Calculated properties

The (Vac$_{N}$–B$_{Si}$) defect complex in beta-silicon nitride (charge -1, spin 1/2, on the N site with 3 Si at a mean 1.73 Å, about Cs symmetry, nucleus: N with 3 Si at 1.70 to 1.83 Å, 1.83 Å from the atom with the most spin) was studied in PBEsol on HSE06 geometries (remark: this charge is never the stable one), where its isotropic part of the nitrogen-14 hyperfine tensor equals 54.1 MHz, its ¹⁴N anisotropic hyperfine constant b (A∥ = a + 2b) equals 2.85 MHz, its ¹⁴N nuclear quadrupole coupling constant equals -2.17 MHz and its integrated spin magnetization in the atom's Voronoi volume equals 0.083 electrons.